ordered Ga0.75Al0.25N (space group #6), Al_Ga center, site 1b at 0.0 0.5 0.5, in the growth that favours it most by r2SCAN with HSE06 band edges -> formation energy with Fermi level at valence band top (charge 0) -0.09 eV